First-principles data

[r2SCAN] Y10RhAl3 (space group P63/mmc, No. 194): mean Bader basin volume (Y) = 23.0 Å³, mean Bader basin volume (Rh) = 36.7 Å³, mean Bader basin volume (Al) = 36.9 Å³
[r2SCAN+rVV10] cubic cesium potassium antimonide: mean Bader basin volume (Cs) = 40.2 Å³, mean Bader basin volume (K) = 23.3 Å³, mean Bader basin volume (Sb) = 69.3 Å³